First-principles data

Q: What does LAK on r2SCAN geometries give for an O atom (bonded to 1 In, 1 Ga and 1 Zn at 1.85 to 2.10 Å) (the higher in coupling of 2 such) in a-InGaZnO (In:Ga:Zn = 1:1:2) (melt-quench model no. 7, without defects) (remark: such values missed their lab check; a learned potential made the glass)?
A: The NQCC C_Q for ¹⁷O is 4.93 MHz.

Task: estimate the harmonic transition-state theory on RPBE//rev-vdW-DF2 result for dissociation of adsorbed HI into H and I on the mixed Al/Rh-terminated (110) surface of RhAl at a P precoverage of 7.9 per nm² (in-plane cell area 1.01 nm²) (remark: the surface itself rearranges; the layer rearranges into a lower form than its reference; the layer has a lower arrangement that the search missed; the search may have missed a lower arrangement of the layer; the products may have a lower form, or attract; no saddle, as the path falls straight to the products; may be too fast, as any rise to the separated fragments isn't counted; a reactant or product has no intact minimum).
Answer: log10 of the reverse rate coefficient in s⁻¹ per surface site at 300 °C, for unit coverages of the reacting species 9.9